Computed values

formula & case & method & remark & A_iso(¹⁷⁷Hf) [MHz] & ¹⁷⁷Hf anisotropic hyperfine parameter b (A∥ = a + 2b) [MHz] \\
\hline
ferroelectric orthorhombic hafnium dioxide & nearest-neighbor Mg_{Hf}–F_{O} pair, charge 0, spin 1/2, on the O site with 3 Hf at a mean 2.10 Å, about C1 symmetry, nucleus: Hf with 7 O at 2.02 to 2.24 Å, 2.24 Å from the atom with the most spin & PBEsol on HSE06 geometries & this charge is never the stable one; the electron may be partly the host's own; the isotropic part lacks core polarization & -12.6 & 0.03 \\